First-principles data

formula & space group & case & method & result \\
\hline
CaZn3O4 & Cm & Al_Zn center, site 2a at 0.5 0 0.49 & DD-RSH-CAM & (+/0) donor level above the valence band 4.47 eV; (+/0) donor level below the conduction band 0.04 eV \\
CoAsS & Pca21 & (010) surface, ending in S over Co, from the bulk band edges & hybrid DFT (HSE06) & electron affinity 4.3 eV \\
C10H12Br10S8 & P-1 & (1 2 1) face, outermost layer H, subsurface H and C3H2S4Br4, from the bulk band edges & r2SCAN+rVV10 & ionization potential (IP) 5.6 eV \\
RbSb2 & C2/m & (0 0 1) face, outermost layer Sb, subsurface Rb, from the bulk band edges & r2SCAN+rVV10 & electron affinity 2.8 eV \\